Simulation summary

Hf(HPO3)2 in #164 was studied in r2SCAN+rVV10, where its heat of formation equals -2.4 eV per atom.

PbHgF8 in C2/m was studied in HSE06, where its calculated lowest direct bandgap equals 3.95 eV.